First-principles data

[r²SCAN] cristobalite-type BAsO4: sum of the elastic compliance constants s11 and s12 at 0 K = 14.1 1/TPa, elastic compliance constant s13 at T = 0 K = -5.52 1/TPa, elastic compliance constant s33 at T = 0 K = 12.4 1/TPa
[r²SCAN] DyZn5 (space group P6/mmm): electron-phonon interaction constant λel-ph = 0.43, partial λ of the lowest three phonon branches relative to λ_tot = 39 %, superconducting transition temperature neglecting 4f magnetic moments = 0.33 K, superconducting critical temperature Tc in anisotropic theory with 4f magnetism ignored = 0.38 K, critical temperature Tc from McMillan's formula with 4f magnetism ignored = 0.37 K, critical temperature Tc from the Allen–Dynes formula with the 4f electrons treated as nonmagnetic = 0.38 K
[r²SCAN with spin–orbit coupling] Mg2Cd3TeS4 (space group I-4m2), holes: thermopower at room temperature for a doping level of 1e+18 cm⁻³ = 584 uV/K, thermopower at room temperature for a doping level of 1e+19 cm⁻³ = 391 uV/K, thermopower at room temperature for a doping level of 1e+20 cm⁻³ = 224 uV/K, thermopower at room temperature for a doping level of 1e+21 cm⁻³ = 63 uV/K
[HSE] Rb2MnSe2 (space group Ibam, #72): ε_inf = 3.79, index of refraction (n) = 1.95, birefringence = 0.155, optical reflectivity at photon energies below Eg = 0.103, electronic contribution to the polarizability = 18.5 Å³ per formula unit
[r²SCAN] Zr9S2 (space group I41/amd), at 300 K: median mean free path Λ of thermal energy carriers = 61 nm, median group velocity of heat-carrying phonons = 2.8 km/s, median τ of heat-carrying phonons = 20 ps
[r²SCAN and r²SCAN+rVV10] Mg3CdTe4 (space group P-43m, #215): ε_inf = 5.49, ionic dielectric constant = 2.42, index of refraction (n) = 2.34, birefringence = 0.000, optical reflectivity at photon energies below Eg = 0.161, electronic contribution to the polarizability = 38.5 Å³ per formula unit
[r²SCAN] YAgHfS4 (space group Imma): average energy of the polar longitudinal-optic modes = 34 meV
[r²SCAN] Ti3Si (space group P42/n, #86): total magnetic moment per atom = 0.00 μB per atom